Computed values

| Compound | Symmetry | System | Method | Result |
|---|---|---|---|---|
| cubic NbCo₄Al | F4̄3m | substitutional Ge on the Al site, substituted fraction x = 1/4 | r2SCAN | substitution energy 1.07 eV |
| tetragonal LaPd₄Sn₂ | P4₂/mnm | - | rev-vdW-DF2 | calculated VBM–CBM gap 0.00 eV |
| (101̄0) hexagonal Sc₂HfZn₆ surface | P6/mmm | film thickness 6.4 Å | r2SCAN | electron work function 4.27 eV |
| triclinic VHf₂NbC₄ | P1̄ | substitutional B on the C site (next to 3 Hf, 1 Nb and 2 V), substituted fraction x = 1/16 | r2SCAN | length of lattice vector a 3.178 angstrom; lattice parameter b 5.494 angstrom; lattice constant c 5.505 angstrom; average distance from the dopant site to its 6 nearest neighbors 2.273 angstrom; change in cell volume per atom 0.560 % |